Simulation summary

- a free-standing (010) film of 6 cation layers cut from monoclinic (P21/c) HfO2, bare: r2SCAN+rVV10 (remark: not checked against measurements) average bond length d_avg of surface O coordinated to 2 metal atoms 1.98 Å, average Bader charge of surface O_2c -1.24 e, average bond length d_avg of surface O coordinated to 4 metal atoms 2.21 Å, average Bader charge of surface O_4c -1.37 e
- free-standing (001) slab of polar orthorhombic (Pca21) ZrO2 with 6 cation layers, c as the polar axis, unpassivated, surface polarity assigned as cleaved: r2SCAN+rVV10 (remark: not checked against measurements; the film left that phase as it relaxed, and what it became depends on the search) ⟨M–O⟩ bond length of 2-coordinated O at the negative polar (P⁻) termination 2.03 Å, Bader charge averaged over O atoms bound to 2 cations on the face with negative polarization charge -1.27 e, ⟨M–O⟩ bond length of 3-coordinated O at the negative polar (P⁻) termination 2.10 Å, Bader charge averaged over O atoms bound to 3 cations on the face with negative polarization charge -1.33 e